Computed values

| Compound | Symmetry | System | Method | Remark | Result |
|---|---|---|---|---|---|
| WS3 | Cmce | - | DFT-PBEsol | - | volume 24.5 Å³/atom |
| ZrTiCo2Si4 | Pm | +3% biaxial strain in the (100) plane, other dimensions held | DFT-PBEsol | - | mean distance to the nearest neighbour 2.448 Å; shortest distance from Co to its first shell of neighbours 2.368 Å; longest distance from Co to its first shell of neighbours 2.621 Å |
| tetragonal Ni3V13 | #123 | - | MACE-MPA-0 (machine-learned potential) | - | formation energy -0.07 eV/atom |
| cubic Cr4NiMgO8 | #216 | +2.4% biaxial strain parallel to (111) | DFT-PBE | - | largest spin moment on one atom 2.795 μB |
| rhombohedral Ti4CN3 | #166 | -1.5% biaxial strain parallel to (0001) | DFT-PBE | - | density of states within about 0.2 eV of the Fermi level 0.364 states/eV per atom; energy relative to the unstrained cell 8.147 meV/atom; mean in-plane stress, positive in tension -8.991 GPa |
| ZrSnSe3Te | - | sheet | r²SCAN+rVV10+SOC | doubtful | work function 5.49 eV |
| tetragonal Ni6PtFe | #123 | - | SevenNet-l3i5 (machine-learned potential) | - | bulk modulus 223 GPa |
| trigonal Al5Ga5C6As2 | #156 | +0.5% biaxial strain parallel to (0001) | DFT-PBEsol | - | lattice constant a 3.505 Å; lattice constant c 24.11 Å; density 4.566 g/cm³; mean distance to the nearest neighbour 2.080 Å; shortest distance from Ga to its first shell of neighbours 1.986 Å; longest distance from Ga to its first shell of neighbours 2.402 Å |